Within r²SCAN, Lu2Cu2O5 in #12 is found to have an average distance from Lu to its 8 nearest neighbors of 2.382 angstrom.
Within r²SCAN, LaLuTa2N4O2 in Fmm2 is found to have an average distance from Lu to its 8 nearest neighbors of 2.572 angstrom.